Calculated properties

Q: What does harmonic transition-state theory on r2SCAN+rVV10//rev-vdW-DF2 give for *CH3CCHC → *CH2CCHC + *H over Rh(100) (remark: the same calculation in rev-vdW-DF2 missed its lab check on barriers)?
A: The log10(k1/s⁻¹), forward step, T = 200 °C is 7.6, the log10(k1/s⁻¹), forward step, T = 300 °C is 8.5, the log10(k1/s⁻¹), forward step, T = 400 °C is 9.1 and the log10(k_rev/s⁻¹) at 300 °C, per site at unit coverages is 4.9.

Q: What does harmonic transition-state theory on optB88-vdW//rev-vdW-DF2 give for CCH2CHCCCHCHC(ads) → CCH2CHCC(ads) + CHCHC(ads) on Ir(100) (remark: the same calculation in rev-vdW-DF2 missed its lab check on barriers)?
A: The log10(k1/s⁻¹), forward step, T = 200 °C is -3.9, the log10(k1/s⁻¹), forward step, T = 300 °C is -0.8, the log10(k1/s⁻¹), forward step, T = 400 °C is 1.3 and the log10(k_rev/s⁻¹) at 300 °C, per site at unit coverages is 1.5.

Q: What does harmonic transition-state theory on optB88-vdW//rev-vdW-DF2 give for the reaction MoCl4* → MoCl3* + Cl* on Mo(321) precovered with 7.2 CO per nm² (1.11 nm² cell) (remark: the same calculation in rev-vdW-DF2 missed its lab check on clean surfaces' barriers; the layer rearranges into a higher form than its reference, and a lower one may exist; only an estimate, as no saddle converged; may be too fast, as any rise to the separated fragments isn't counted; further bonds break past the saddle)?
A: The log10(k1/s⁻¹), forward step, T = 200 °C is 8.1, the log10(k1/s⁻¹), forward step, T = 300 °C is 8.9, the log10(k1/s⁻¹), forward step, T = 400 °C is 9.4 and the log₁₀ of the reaction probability per gas-surface collision at 300 °C, without blocking by the layer is 0.0.

Q: What does harmonic transition-state theory on optB88-vdW//rev-vdW-DF2 give for the reaction Ru(hfac)2(CO)2* + O* → Ru(hfac)2(CO)* + CO2* on Ru(0001) precovered with 5.0 O per nm² (1.59 nm² cell, hfac: hexafluoroacetylacetonate) (remark: the same calculation in rev-vdW-DF2 missed its lab check on clean surfaces' barriers; the barrier may be too high, as the path starts above the reactants' lowest state; a lower path, on which other bonds change too, may exist; may be too fast, as any rise to the separated fragments isn't counted)?
A: The log10 of the forward rate coefficient in s⁻¹ per surface site at 200 °C, for unit coverages of the reactants is -7.2, the log10 of the forward rate coefficient in s⁻¹ per surface site at 300 °C, for unit coverages of the reactants is -3.7 and the log10 of the forward rate coefficient in s⁻¹ per surface site at 400 °C, for unit coverages of the reactants is -1.2.